DFT results

* Sb₂SrTl₂ (R3̄m): DFT (PBEsol) density of states within about 0.2 eV of the Fermi level 0.151 states/eV per atom
* GeSi₃Ti₄Y₄ (I4mm): DFT (r2SCAN) (remark: without LO-TO splitting) highest zone-center phonon 307 cm⁻¹
* CsNO3 (Pmmn), +2% biaxial strain in the (100) plane, other dimensions held: r2SCAN0 theoretical smallest direct gap 6.344 eV
* PtY (P6₃/mmc): MACE-MPA-0 (machine-learned potential) volume 24 Å³ per atom
* I₄K₂RbTl (P2/m): hybrid DFT (HSE06) (remark: doubtful) electron effective mass 0.53 electron masses
* CaO₈Zn₇ (P3m1), +2.25% biaxial strain parallel to (101̄0), zero out-of-plane strain: hybrid DFT (HSE06) theoretical smallest direct gap 2.669 eV
* BiGaO₃ (Cm), under 12 GPa pressure: DFT (r2SCAN) long-wavelength refractive index (mean over directions) 2.351
* SrCo2In2 (I4/mmm): DFT (PBEsol) elastic constant C33 130.7 GPa, elastic constant C44 43.10 GPa, Poisson's ratio (Hill average) 0.318, longitudinal speed of sound in a polycrystal 4.250 km/s, transverse speed of sound in a polycrystal 2.197 km/s, elastic Debye temperature 270.5 K
* Al₄Cu (R3̄m): DFT (PBEsol) volume 15 Å³ per atom
* SeTi₂ (P6₃/mmc): DFT (r2SCAN) lowest optical phonon at the zone centre (negative if imaginary) 99.16 cm⁻¹
* HfPd2Mg (P63/mmc): PET-MAD-S 1.6 (machine-learned potential) shear modulus (Hill average) 39.54 GPa, Young's modulus (Hill average) 106.7 GPa, elastic constant C11 176.2 GPa, elastic constant C12 82.16 GPa, elastic constant C13 86.62 GPa, elastic constant C33 199.9 GPa
* Nb3Si5As (C2): PET-OMat-S (machine-learned potential) shear modulus (Hill average) 118.0 GPa, Young's modulus (Hill average) 286.2 GPa, Poisson's ratio (Hill average) 0.213, longitudinal speed of sound in a polycrystal 7.319 km/s, transverse speed of sound in a polycrystal 4.421 km/s, elastic Debye temperature 588.7 K
* NbPtS₆Sn (P3m1): DFT-LDA density of states within about 0.2 eV of the Fermi level 0.269 states/eV per atom
* PdY (Cmcm): AM05 density of states within about 0.2 eV of the Fermi level 0.681 states/eV per atom, mean Fermi velocity 4.863 10⁵ m/s
* Li2AlRhO4 (P2/m): hybrid DFT (HSE06) transverse speed of sound in a polycrystal 4.105 km/s, elastic Debye temperature 661.4 K
* Au3NbTe4 (P-43m), -2% biaxial strain in the (110) plane: DFT (r2SCAN) theoretical smallest direct gap 1.343 eV
* RbRhTe₂ (R3̄m): hybrid DFT (HSE06) theoretical band gap 1.1 eV
* γ-GeSe₄Sr₂, -0.75% equibiaxial strain in (001): DFT (r2SCAN) energy relative to the unstrained cell 0.525 meV/atom, mean in-plane stress, positive in tension -0.394 GPa
* AlPS₄ (I222): PBEsol+D3 (remark: doubtful: it includes the strain energy of another functional's geometry) energy relative to the I-4 structure 20.70 meV/atom
* PbSeSn₄Te₄ (I4mm), +3% biaxial strain parallel to (100), zero out-of-plane strain: DFT (PBEsol) energy relative to the unstrained cell 14.55 meV/atom, mean in-plane stress, positive in tension 2.236 GPa
* InAl3N2As2 (Cm): DFT (r2SCAN) density 4.479 g/cm³, mean distance to the nearest neighbour 2.056 Å, lattice constant a 12.21 Å, lattice constant b 3.607 Å, lattice constant c 6.377 Å, β of the conventional cell 99.66 °
* MoPd5 (Cmmm): hybrid DFT (HSE06) (remark: without LO-TO splitting) highest zone-center phonon 225 cm⁻¹
* Rb2PoCl6 (I4/m): DFT-LDA electron effective mass 0.57 electron masses
* Ta4NbVN6 (P-6): hybrid DFT (HSE06) volume 11 Å³ per atom